Computed values

When the reaction OctPO3H2 → C8H18O3P* + H* (by C-H scission; OctPO3H2 = octylphosphonic acid) on bare Mo(110) (1.54 nm² cell) is calculated with RPBE//r²SCAN+rVV10 (remark: r2SCAN+rVV10 missed its lab check on barriers), the transition-state energy (relative to the separated reactants) is 1.10 eV.
When the reaction Hf-O + H2 → Hf-H + H-O of one molecule with one Hf-O bond in amorphous HfSiO4 network (mean from a sample of 3 typical bonds) is calculated with r²SCAN+rVV10 (remark: barely checked against measurements; a learned potential made the glass; probably about 0.2 eV too low, to judge by coupled cluster on molecules; the search is unsure in glasses with a metal; at some sites the attacked bond doesn't fully break), the transition-state energy (relative to the free gas and the empty glass) is 1.86 eV.
We ran ωB97M-V//r²SCAN+rVV10 on the reaction [C5H7O2]* + HfCp(NMe2)3 → NMe2* + [C5H7O2]Hf(C5H5)(NMe2)2 (HfCp(NMe2)3 = (cyclopentadienyl)tris(dimethylamido)hafnium) at a full inhibitor layer of acetylacetone (enol) (bound by Hacac + NH2* → C5H7O2* + NH3; 3.4 per nm²), less one molecule per cell, on NH2/NH-terminated amorphous Si3N4 (4.3 NH2/nm², 4.3 NH/nm²) (A = 1.16 nm² per cell) (remark: not checked against measurements; from a constrained structure, not a true saddle; its edge-sharing tetrahedra may be unusually reactive; one patch of a glass that a learned potential made; the slab has a lower form) and found that its transition-state energy (relative to the separated reactants) is 3.31 eV and its activation barrier (from the adsorbed state) is 4.37 eV.
We ran optB88-vdW//r²SCAN+rVV10 on the reaction MoCl5 → MoCl4* + Cl* at a full inhibitor layer of bis(dimethylamino)dimethylsilane (bound by SiMe2(NMe2)2 → SiC6H17N2* + ½ H2; 1.9 per nm²), less one molecule per cell, on bare Ru(0001) (1.57 nm² cell) (remark: not checked against measurements) and found that its transition-state energy (relative to the separated reactants) is -5.21 eV, its activation barrier (from the adsorbed state) is 0.07 eV, its shift of the transition-state energy by the inhibitor (inhibited less uninhibited surface, each at its best site) is -0.25 eV and its reaction energy (from the separated reactants to the adsorbed products) is -5.55 eV.
We ran rev-vdW-DF2//r²SCAN+rVV10 on the reaction [C4H8O]H* + HfCl4 → [C4H8O]HfCl3* + HCl at a full inhibitor layer of butanal (bound by butanal + H* → C4H9O*; 3.0 per nm²), less one molecule per cell, on hydroxylated monoclinic ZrO2(-111), with 4.5 bridging OH per nm² (1.33 nm² cell) (remark: not checked against measurements; an unconfirmed saddle) and found that its transition-state energy (relative to the separated reactants) is -0.23 eV and its activation barrier (from the adsorbed state) is 2.24 eV.
We ran r²SCAN+rVV10 on the reaction Ru(EtCp)(dmpd) → Ru(EtCp)* + dmpd* (Ru(EtCp)(dmpd) = (2,4-dimethylpentadienyl)(ethylcyclopentadienyl)ruthenium) at a full inhibitor layer of ethanol (bound by EtOH → C2H5O* + ½ H2; 6.7 per nm²), less one molecule per cell, on clean TiN(100) surface (A = 1.78 nm² per cell) (remark: not checked against measurements; from a constrained structure, not a true saddle) and found that its transition-state energy (relative to the separated reactants) is 5.41 eV, its activation barrier (from the adsorbed state) is 6.13 eV and its shift of the transition-state energy by the inhibitor (inhibited less uninhibited surface, each at its best site) is 5.33 eV.
When the reaction O-H* + MoCl5 → O-MoCl4* + HCl at a full inhibitor layer of butyltrihydroxysilane (bound by Si(nBu)(OH)3 + H* → SiC4H11O2* + H2O; 2.8 per nm²) on amorphous SiO2 with 4.1 OH/nm² (A = 1.45 nm² per cell) is calculated with optB88-vdW//r²SCAN+rVV10 (remark: not checked against measurements; one patch of a glass that a learned potential made; the slab has a lower form), the transition-state energy (relative to the separated reactants) is 0.43 eV, the activation barrier (from the adsorbed state) is 1.66 eV, the shift of the transition-state energy by the inhibitor (inhibited less uninhibited surface, each at its best site) is 1.05 eV, the reaction energy (from the separated reactants to the adsorbed products) is 0.09 eV and the reaction energy (from the separated reactants to the separated products) is -0.02 eV.
When the reaction [C3H4F3S]* + MoCl5 → Cl* + [C3H4F3S]MoCl4 at a full inhibitor layer of CF3C2H4SH (bound by CF3C2H4SH + OH* → C3H4SF3* + H2O; 2.7 per nm²), less one molecule per cell, on amorphous Al2O3 with 7.2 OH per nm² (1.11 nm² cell) is calculated with optB88-vdW//r²SCAN+rVV10 (remark: not checked against measurements; from a constrained structure, not a true saddle; one patch of a glass that a learned potential made; the products lie above the transition state; the slab has a lower form), the transition-state energy (relative to the separated reactants) is -1.52 eV.
When the reaction Si-C + H2S → Si-SH + H-C of one molecule with one Si-C bond in amorphous hydrogenated silicon carbonitride (a-SiCN:H) containing 39 at.% hydrogen (Si36N22C28H54 model) (one bond chosen as representative, 1.84 Å long, coordination 2 N + 2 C at the attacked Si and 2 H + 2 Si at the leaving C, angles to the bond at that C 106°, 113°, 114°) is calculated with r²SCAN+rVV10 (remark: barely checked against measurements; the glass is a bond-switching model; probably about 0.2 eV too low, to judge by coupled cluster on molecules), the transition-state energy (relative to the free gas and the empty glass) is 2.04 eV and the activation barrier (from the molecule's lowest state beside the bond) is 1.33 eV.
We ran HSE06-D3(BJ)//r²SCAN+rVV10 on the reaction O-H* + Ta(NMe2)5 → O-Ta(NMe2)4* + HNMe2 (first ligand exchange) on amorphous HfO2 with 6.7 OH per nm² (1.19 nm² cell) (remark: r2SCAN+rVV10 missed its lab check on barriers; a barrierless path may exist; one patch of a glass that a learned potential made) and found that its transition-state energy (relative to the separated reactants) is -1.31 eV, its reverse barrier (from the adsorbed products) is 0.64 eV and its overall barrier (largest rise from any state to a later one, desorption included) is 0.15 eV.
When the reaction O-H* + Sn(OMe)4 → O-Sn(OMe)3* + MeOH (first ligand exchange) on hydroxylated (0001) surface of wurtzite-type ZnO, bearing 5.6 bridging OH groups per square nanometre (A = 1.08 nm² per surface cell) is calculated with RPBE//r²SCAN+rVV10 (remark: r2SCAN+rVV10 missed its lab check on barriers; the polar slab has an unscreened field), the transition-state energy (relative to the separated reactants) is -0.79 eV and the reverse barrier (from the adsorbed products) is 0.12 eV.
When the ligand transfer O* + BBr3 → O-BBr2* + Br*, which hands Br to a top Mo atom (originally bonded to 6 O) on clean (010) facet of α-MoO3 (surface area of 1.29 nm² per cell) is calculated with rev-vdW-DF2//r²SCAN+rVV10 (remark: not checked against measurements; a higher saddle may lie on the way; the saddle covers only a later part of the step; the slab may be too thin), the transition-state energy (relative to the separated reactants) is 0.21 eV.
When the reaction SiH2(g) + Cl* → SiH2Cl* (insertion in a surface bond) at a surface Ge atom on Cl-passivated Ge(111) (A = 1.25 nm² per surface cell) is calculated with HSE06-D3(BJ)//r²SCAN+rVV10 (remark: not checked against measurements; a barrierless path may exist; a structure isn't fully relaxed; other bonds change too; the products lie above the transition state; the saddle covers only part of the step), the transition-state energy (relative to the separated reactants) is -2.09 eV.
We ran rev-vdW-DF2//r²SCAN+rVV10 on the reaction HfCl4 → HfCl3* + Cl* at a full inhibitor layer of bis(dimethylamino)dimethylsilane (bound by SiMe2(NMe2)2 → SiC4H12N* + C2H6N*; 1.3 per nm²) on bare C54-TiSi2(001) slab (A = 1.57 nm² per cell) (remark: not checked against measurements; from a constrained structure, not a true saddle; other bonds change too; the slab has a lower form; the top may be a constrained point on the way into the layer) and found that its transition-state energy (relative to the separated reactants) is -0.16 eV and its shift of the transition-state energy by the inhibitor (inhibited less uninhibited surface, each at its best site) is 3.06 eV.
We ran r²SCAN+rVV10 on the reaction Si-CH3 + H2O → Si-OH + CH4 of one molecule with one Si-CH3 bond in OSG (SiCOH) with two methyl groups per three Si atoms (modeled as Si27C18O45H54) (one bond chosen as representative, 1.84 Å long, coordination 3 O + 1 C at the attacked Si and 3 H + 1 Si at the leaving C, angles to the bond at that C 110°, 111°, 111°) (remark: barely checked against measurements; the glass is a bond-switching model; probably about 0.2 eV too low, to judge by coupled cluster on molecules) and found that its transition-state energy (relative to the free gas and the empty glass) is 1.69 eV and its activation barrier (from the molecule's lowest state beside the bond) is 2.09 eV.
When the reaction P-O + H2O → P-OH + H-O of one molecule with one P-O bond in borophosphosilicate glass with three B and two P to 14 Si (modelled as Si28B6P4O75) (at one 1.56 Å bond picked as typical, with the attacked P bonded to 4 O, and the leaving O to 1 P and 1 Si at an angle of 147° to the bond) is calculated with PBE0-D3(BJ) on r²SCAN+rVV10 geometries (remark: barely checked against measurements; the glass is a bond-switching model; other bonds change too; probably about 0.2 eV too low, to judge by coupled cluster on molecules; the highest of 2 saddles; the H passes by way of another atom; a higher saddle may lie on the way), the transition-state energy (relative to the free gas and the empty glass) is 1.24 eV.
We ran optB88-vdW//r²SCAN+rVV10 on the reaction Mo(cht)(CO)3 → C10H7MoO3* + H* (by C-H scission; Mo(cht)(CO)3 = tricarbonyl(cycloheptatriene)molybdenum) at a full inhibitor layer of trimethoxy(propyl)silane (bound by Si(nPr)(OMe)3 → SiC5H13O2* + CH2O* + ½ H2; 2.0 per nm²), less one molecule per cell, on W (110), bare (A = 1.48 nm² per cell) (remark: not checked against measurements; the reference layer relaxed to a lower form) and found that its transition-state energy (relative to the separated reactants) is -3.37 eV, its activation barrier (from the adsorbed state) is 1.41 eV, its shift of the transition-state energy by the inhibitor (inhibited less uninhibited surface, each at its best site) is 1.35 eV and its reaction energy (from the separated reactants to the adsorbed products) is -4.21 eV.
When the reaction S-S + HF → S-F + H-S of one molecule with one S-S bond in amorphous GeS2 (at one 2.05 Å bond picked as typical, with the attacked S bonded to 1 S and 1 Ge, and the leaving S to 2 S at an angle of 107° to the bond) is calculated with rev-vdW-DF2 on r²SCAN+rVV10 geometries (remark: barely checked against measurements; a learned potential made the glass; other bonds change too; probably about 0.2 eV too low, to judge by coupled cluster on molecules; the highest of 2 saddles; a higher saddle may lie on the way), the transition-state energy (relative to the free gas and the empty glass) is 2.14 eV and the activation barrier (from the molecule's lowest state beside the bond) is 2.46 eV.
We ran r²SCAN+rVV10 on the reaction [C4H10N]* + Ru(EtCp)2 → EtCp* + [C4H10N]Ru(EtCp) (Ru(EtCp)2 = bis(ethylcyclopentadienyl)ruthenium) at a full inhibitor layer of butylamine (bound by BuNH2 → C4H10N* + ½ H2; 6.1 per nm²), less one molecule per cell, on Cu (111), bare (A = 1.48 nm² per cell) (remark: not checked against measurements; a higher saddle may lie on the way; an inhibitor lifts off the surface, over an unknown barrier; from a constrained structure, not a true saddle; includes a rearrangement of the surface; the reference layer relaxed to a lower form; the top may be a constrained point on the way into the layer) and found that its transition-state energy (relative to the separated reactants) is 2.03 eV and its activation barrier (from the adsorbed state) is 2.77 eV.
We ran rev-vdW-DF2 on r²SCAN+rVV10 geometries on the reaction Si-C + H2O → Si-OH + H-C of one molecule with one Si-C bond in non-crystalline silicon oxycarbide containing 9 atom % C but no H (simulation cell Si42C10O64) (mean from a sample of 3 typical bonds) (remark: barely checked against measurements; the glass is a bond-switching model; probably about 0.2 eV too low, to judge by coupled cluster on molecules) and found that its transition-state energy (relative to the free gas and the empty glass) is 2.42 eV and its activation barrier (from the molecule's lowest state beside the bond) is 2.31 eV.
When the reaction Si-N + HF → Si-F + H-N of one molecule with one Si-N bond in SiN:H (Si-rich, amorphous, H content 13 at.%, model Si52N56H16) (one typical site, r(Si–N) = 1.71 Å, CN of attacked Si = 1 H + 3 N, CN of leaving N = 3 Si, θ(Si–N–Si) = 115°, 118° from the reacting bond) is calculated with rev-vdW-DF2 on r²SCAN+rVV10 geometries (remark: barely checked against measurements; the glass is a bond-switching model; probably about 0.2 eV too low, to judge by coupled cluster on molecules; the attacked bond doesn't fully break), the transition-state energy (relative to the free gas and the empty glass) is 0.97 eV and the activation barrier (from the molecule's lowest state beside the bond) is 0.99 eV.
We ran optB88-vdW//r²SCAN+rVV10 on the reaction Ru(tmm)(CO)3 → Ru(tmm)(CO)2* + CO* (Ru(tmm)(CO)3 = tricarbonyl(trimethylenemethane)ruthenium) at a full inhibitor layer of (dimethylamino)trimethylsilane (bound by SiMe3(NMe2) → SiC5H14N* + ½ H2; 2.0 per nm²) on Co (0001), bare (A = 1.47 nm² per cell) (remark: not checked against measurements; the inhibitors move aside, over an unknown barrier; the top may be a constrained point on the way into the layer) and found that its transition-state energy (relative to the separated reactants) is -0.36 eV and its shift of the transition-state energy by the inhibitor (inhibited less uninhibited surface, each at its best site) is 1.87 eV.
We ran rev-vdW-DF2 on r²SCAN+rVV10 geometries on the reaction Al-O + H2O → Al-OH + H-O of one molecule with one Al-O bond in amorphous HfAl2O5 network (for cleavage of an individual 1.71 Å Al–O bond chosen for a low-lying transition state, target Al bearing 4 O, departing O shared by 2 Al and 1 Hf at 123° and 128° to that bond) (remark: barely checked against measurements; a learned potential made the glass; other bonds change too; probably about 0.2 eV too low, to judge by coupled cluster on molecules; the search is unsure in glasses with a metal; the attacked bond doesn't fully break) and found that its transition-state energy (relative to the free gas and the empty glass) is 0.22 eV and its activation barrier (from the molecule's lowest state beside the bond) is 0.53 eV.
When the reaction Si-N + HCl → Si-Cl + H-N of one molecule with one Si-N bond in amorphous SiOCN with 11% H (modelled as Si40O40N18C10H14) (at one 1.69 Å bond picked for a low transition state, with the attacked Si bonded to 2 O and 2 N, and the leaving N to 1 H and 2 Si at angles of 117° and 135° to the bond) is calculated with r²SCAN+rVV10 (remark: barely checked against measurements; the glass is a bond-switching model; probably about 0.2 eV too low, to judge by coupled cluster on molecules; the highest of 2 saddles; the attacked bond doesn't fully break; a higher saddle may lie on the way), the transition-state energy (relative to the free gas and the empty glass) is 0.24 eV and the activation barrier (from the molecule's lowest state beside the bond) is 0.80 eV.
We ran optB88-vdW//r²SCAN+rVV10 on the reaction O-H* + HfCl4 → O-HfCl3* + HCl at a full inhibitor layer of (dimethylamino)trimethylsilane (bound by SiMe3(NMe2) + H* → SiC3H9* + C2H7N; 3.4 per nm²) on amorphous InGaZnO4 with 6.9 OH/nm² (A = 1.16 nm² per cell) (remark: not checked against measurements; from a constrained structure, not a true saddle; one patch of a glass that a learned potential made; the slab has a lower form; the true top may be higher) and found that its transition-state energy (relative to the separated reactants) is 1.23 eV, its activation barrier (from the adsorbed state) is 1.72 eV and its shift of the transition-state energy by the inhibitor (inhibited less uninhibited surface, each at its best site) is 2.89 eV.
When the reaction Si-F + H2O → Si-OH + HF of one molecule with one Si-F bond in fluorine-doped silicate glass (SiOF) with 7 at% F (Si36F8O68 supercell) (single 1.58 Å bond chosen as typical, d(Si–F) = 1.58 Å and d(Si–O) = 1.60, 1.62, 1.62 Å at the attacked Si, leaving F coordinated to 1 Si) is calculated with PBE0-D3(BJ) on r²SCAN+rVV10 geometries (remark: barely checked against measurements; the glass is a bond-switching model; probably about 0.2 eV too low, to judge by coupled cluster on molecules), the transition-state energy (relative to the free gas and the empty glass) is 1.02 eV and the activation barrier (from the molecule's lowest state beside the bond) is 1.40 eV.
When the reaction Si-N + NH3 → Si-NH2 + H-N of one molecule with one Si-N bond in amorphous Si2N2O network (reaction at one 1.87 Å bond selected for a low product state, where the attacked Si has 1 O and 3 N ligands and the departing N binds 3 Si at 89° and 153° to that bond) is calculated with r²SCAN on r²SCAN+rVV10 geometries (remark: barely checked against measurements; a learned potential made the glass; probably about 0.2 eV too low, to judge by coupled cluster on molecules; the highest of 2 saddles), the transition-state energy (relative to the free gas and the empty glass) is 0.84 eV and the activation barrier (from the molecule's lowest state beside the bond) is 1.03 eV.
When the reaction Ru(tmm)(CO)3 → Ru(tmm)(CO)2* + CO (Ru(tmm)(CO)3 = tricarbonyl(trimethylenemethane)ruthenium) at a full inhibitor layer of trimethoxy(propyl)silane (bound by Si(nPr)(OMe)3 + H* → SiC5H13O2* + CH4O; 1.6 per nm²), less one molecule per cell, on amorphous Ta2O5 with 4.7 OH/nm² (A = 1.27 nm² per cell) is calculated with rev-vdW-DF2//r²SCAN+rVV10 (remark: not checked against measurements; an unconfirmed saddle; one patch of a glass that a learned potential made; the slab has a lower form), the transition-state energy (relative to the separated reactants) is 1.03 eV, the activation barrier (from the adsorbed state) is 1.61 eV and the shift of the transition-state energy by the inhibitor (inhibited less uninhibited surface, each at its best site) is 0.14 eV.
When the reaction SiH3(g) + H* → SiH4(g) (abstraction by a radical) at a surface Si atom at a step's edge on H-covered Si(001)-2×1 with unrebonded SB steps (4.73 nm² cell) is calculated with r²SCAN+rVV10 (remark: this method missed its lab check on barriers; a barrierless path may exist), the transition-state energy (relative to the separated reactants) is -0.17 eV and the reverse barrier (from the adsorbed products) is 0.56 eV.